DFT results

formula & space group & case & functional & result & lab value \\
\hline
blossite (Cu$_2$V$_2$O$_7$) & - & - & r2SCAN meta-GGA & density 4.03 g cm⁻³; E$_{hull}$ (compound itself excluded from the hull) 8 meV atom⁻¹; cohesive energy E$_c$ 5.25 eV/atom & density 3.969 g/cm³ (α, single crystal, measured density) \\
RuNbInS5 & No. 1 & - & r²SCAN+rVV10 & density 4.93 g cm⁻³; E$_{hull}$ (compound itself excluded from the hull) 83 meV atom⁻¹; cohesive energy E$_c$ 4.81 eV/atom; N(E$_F$) 0.13 per eV per atom & - \\
NiGe$_6$ & R$\bar{3}$m & - & r2SCAN meta-GGA & density 5.78 g cm⁻³; E$_{hull}$ (compound itself excluded from the hull) 108 meV atom⁻¹; cohesive energy E$_c$ 3.96 eV/atom; N(E$_F$) 0.19 per eV per atom & - \\
Zr$_2$Mo$_2$Si & C2/m & - & r2SCAN meta-GGA & density 7.52 g cm⁻³; E$_{hull}$ (compound itself excluded from the hull) 102 meV atom⁻¹; cohesive energy E$_c$ 5.88 eV/atom; N(E$_F$) 0.73 per eV per atom & - \\
BaY2Mg2C3 & P1 & - & r2SCAN meta-GGA & density 3.75 g cm⁻³; E$_{hull}$ (compound itself excluded from the hull) 73 meV atom⁻¹; cohesive energy E$_c$ 4.82 eV/atom; N(E$_F$) 0.34 per eV per atom & - \\
Co$_2$Sn$_2$Ge & P$\bar{3}$m1 & - & r2SCAN meta-GGA & density 8.13 g cm⁻³; E$_{hull}$ (compound itself excluded from the hull) 71 meV atom⁻¹; cohesive energy E$_c$ 3.94 eV/atom; N(E$_F$) 0.34 per eV per atom & - \\
Yb & Fm$\bar{3}$m & - & r2SCAN meta-GGA & density 8.18 g cm⁻³; cohesive energy E$_c$ 2.02 eV/atom; N(E$_F$) 0.754 per eV per atom & density 6965 kg/m³ (293 K), cohesive energy 1.6 eV per atom (0 K) \\
Cu2Mo2Te5 & P312 & - & r²SCAN+rVV10 & density 7.38 g cm⁻³; E$_{hull}$ (compound itself excluded from the hull) 23 meV atom⁻¹; cohesive energy E$_c$ 3.85 eV/atom; N(E$_F$) 0.12 per eV per atom & - \\
YMoSe$_3$ & P$\bar{1}$ & - & r²SCAN+rVV10 & density 5.86 g cm⁻³; E$_{hull}$ (compound itself excluded from the hull) 97 meV atom⁻¹; cohesive energy E$_c$ 5.03 eV/atom; N(E$_F$) 0.09 per eV per atom & - \\
Bi5Fe7O18 & C2 & - & r2SCAN meta-GGA & density 6.63 g cm⁻³; E$_{hull}$ (compound itself excluded from the hull) 48 meV atom⁻¹; cohesive energy E$_c$ 4.64 eV/atom & - \\
IrAg & P2/m & no spin & r2SCAN meta-GGA & density 15.91 g cm⁻³; cohesive energy E$_c$ 4.93 eV/atom; N(E$_F$) 0.585 per eV per atom & - \\
RbU$_2$O$_6$ & P4mm & - & r²SCAN+U & density 7.10 g cm⁻³; E$_{hull}$ (compound itself excluded from the hull) 49 meV atom⁻¹ & - \\